{"compound": "amorphous SiO2 with 4.1 OH per nm²", "system": "C atom (in a molecule with no bond to the surface; bonded to N and 2 C; C-N 1.36 Å, C-C 1.39 to 1.41 Å) of intact adsorbed benzotriazole, coverage 0.69 per nm²", "method": "r2SCAN+rVV10", "remark": "one small patch, and a learned potential made the glass; the surface is metastable, as it has a lower form", "vertical position with respect to the top non-H surface atom prior to adsorption [Å]": -0.9}
{"compound": "Hf in place of Ti at the 180° domain wall on (100) in tetragonal BaTiO3", "system": "with a and b clamped to SrTiO3, charge 0, defect at (0.5, 0.5, 0.5) of the non-polar parent's cell, one defect per 65 Å² of wall, wall moving held flat", "method": "r2SCAN+rVV10", "remark": "not checked against measurements", "domain-wall step barrier through the defect, easier direction [eV]": 0.165, "domain-wall step barrier through the defect, harder direction [eV]": 0.165, "overall energy barrier for the domain wall to pass the defect, easier direction [eV]": 0.323, "ΔE_barrier for the DW to pass the defect, overall, harder direction [eV]": 0.323, "clean-wall barrier for an equal wall area [eV]": 0.296}
{"compound": "gaseous MoCpMe(CO)3⁺", "system": "doublet, cation of: tricarbonyl(cyclopentadienyl)(methyl)molybdenum", "method": "ωB97X-D3(BJ)", "ZPVE [eV]": 4.027}
{"compound": "NaAuSn", "space_group": "Pnma", "system": "r2SCAN structure, axes b < a < c", "method": "LAK + Boltzmann transport with a constant mean free path", "remark": "the same calculation in r2SCAN missed its lab check", "ordinary Hall coefficient for B ∥ a and ωcτ ≪ 1 at 295 K (RH < 0 for electrons) [×10⁻¹⁰ m³/C]": 1.83, "ordinary Hall coefficient R0 at 295 K in a weak field parallel to b (negative for electron-like carriers) [×10⁻¹⁰ m³/C]": -4.43, "normal Hall coefficient at 295 K in a weak magnetic field parallel to c (negative for n-type conduction) [×10⁻¹⁰ m³/C]": -4.38, "directionally averaged low-field Hall coefficient R0 at T = 295 K [×10⁻¹⁰ m³/C]": -2.33}
{"compound": "a-In-Ga-Zn-O (In:Ga:Zn = 3:2:1) containing an H_i defect", "system": "174-atom sample no. 8, Fermi level at the conduction band minimum, against ½H2", "method": "HISS", "remark": "a learned potential made the glass; not checked against measurements; includes a lasting rearrangement of the glass", "most-stable-site formation energy (charge -1, OH plus two adjacent trapped electrons) [eV]": -0.08}
{"compound": "amorphous In-Zn oxide (In:Zn = 1:1)", "system": "In atom (bonded to 6 O at 2.14 to 2.36 Å), defect-free, quenched sample 1", "method": "r2SCAN with semicore states", "remark": "such values missed their lab check, which had only other elements; a learned potential made the glass", "¹¹⁵In NMR quadrupolar coupling parameter C_Q [MHz]": -215}
{"compound": "an intermediate of the gas-phase ligand exchange AlF3 + Al(C2H5)3 → Al(C2H5)F2 + Al(C2H5)2F", "system": "singlet, with both the old and the new bonds", "method": "ωB97X-D3(BJ)", "entropy change from the isolated reactants at 298 K and 1 bar [J/(mol K)]": -178.8, "Al-Al bond length for the extra bond linking the two reactants [Å]": 2.66, "Mayer bond order of the additional Al–Al bond between the two reactants": 0.14, "q_Hirshfeld (first reactant fragment) [e]": -0.21}
{"compound": "zinc oxide (ZnO)", "system": "vanadium-on-Zn substitution", "method": "HSE06", "remark": "less sure for a partly filled d or f shell; the host's gap may be too narrow; this method missed its lab check", "(3+/2+) charge transition level above the VBM [eV]": 0.69, "(3+/2+) charge transition level below the CBM [eV]": 1.86, "(2+/+) charge transition level above the VBM [eV]": 1.40, "(2+/+) charge transition level below the CBM [eV]": 1.15}
{"compound": "gaseous AlMe(NMe2)", "system": "name: (dimethylamido)(methyl)aluminium", "method": "r2SCAN-D4//ωB97X-D3(BJ)", "remark": "not checked against measurements", "vertical ionisation energy (VIE) [eV]": 7.24, "adiabatic IE [eV]": 6.39, "vertical EA [eV]": 0.52, "adiabatic electron affinity Eea [eV]": 0.85, "vertical photodetachment energy of the anion [eV]": 1.08}
{"compound": "gas-phase reaction Sr(iPr-amd)2 → Sr(iPr-amd) + iPr-amd", "system": "iPr-amd: N,N'-diisopropylacetamidinato", "method": "a collision-limit estimate on r2SCAN-D4//PBE0-D3(BJ)", "remark": "not checked against measurements", "log10(k∞,max/s⁻¹) at 200 °C": -21.0, "log10(k∞,max/s⁻¹) at 300 °C": -13.7, "log10(k∞,max/s⁻¹) at 400 °C": -8.5}
{"compound": "H-terminated Si(001)-(2×1) with one subsurface Ge atom directly below the reaction site", "system": "reaction Si2H6(g) + H* → SiH3* + SiH4(g) (exchange with a surface group; the molecule's Si atom gives one of its own H atoms to the leaving group, and takes the surface's) at a surface Si atom, 2.36 nm² cell", "method": "transition-state theory on r2SCAN+rVV10", "remark": "not checked against measurements", "lg(k/s⁻¹), adsorbed state → TS, at 800 °C": 4.0}
{"compound": "amorphous SiCN:H with a hydrogen content of 21 at.% (simulation cell Si₄₆N₃₂C₂₆H₂₈)", "system": "one CO2 molecule, at one cell's lowest site, centred 2.24 Å from the nearest atom of the undisturbed glass, closest contact O to H 2.27 Å", "method": "PBE0-D3(BJ) on r2SCAN+rVV10 geometries", "remark": "not checked against measurements; the glass is a bond-switching model; bonds of the glass change; for the intact gas, which may also react with the glass; counted from a lower form of the glass", "solution energy (relative to the free gas, negative if bound) [eV]": -0.41}
{"compound": "intermediate of the gas-phase ligand exchange Mo(CH2CHCH2)Cp(CO)2 + BH3 → MoHCp(CO)2 + BH2CH2CHCH2", "system": "singlet, with both the old and the new bonds", "method": "PBE0-D3(BJ)//ωB97X-D3(BJ)", "remark": "not checked against measurements", "relative enthalpy at 298 K (vs. separated reactants) [kJ/mol]": -66.5}
{"compound": "gas-phase silylation Al(CH3CH(CH3)O)(CH3)2 + Si2H6 → Al(CH3CH(CH3)O)(SiH3)(CH3) + SiH3CH3", "method": "transition-state theory with Eckart tunneling on ωB97M-V//ωB97X-D3(BJ)", "remark": "not checked against measurements", "log₁₀ reaction probability per collision (100 °C, high-pressure limit)": -27.7, "log₁₀ reaction probability per collision (200 °C, high-pressure limit)": -23.3, "log₁₀ reaction probability per collision (300 °C, high-pressure limit)": -20.4, "log₁₀ reaction probability per collision (400 °C, high-pressure limit)": -18.4}
{"compound": "clean AlAs(110)", "system": "band of the skeletal bend at C bonded to As and three C (mixed with the C-C stretch of CH3 bonded to C; rock of CH3 bonded to C; the highest in wavenumber of 3 such; 2 modes per cell) at the reacting site after the step AsH2C(CH3)3(g) → AsHC(CH3)3* + H* (at two bonded surface atoms (bare Al and bare As)), 1.4 nm² cell", "method": "r2SCAN+rVV10", "remark": "the product may have lower forms", "contribution of the assigned motion to the band [%]": 45}
{"compound": "phenol adsorbed on hydroxylated monoclinic ZrO2(-111), with 4.5 bridging OH per nm²", "system": "coverage 0.75 per nm², reacted: split into C6H5O (on Zr) and H (on O), 1 O-H bond opened", "method": "HSE06-D3//r2SCAN+rVV10", "remark": "not checked against measurements; other products may be lower", "E_ads for reactive adsorption from the gas phase (negative if exothermic) [eV]": -2.03}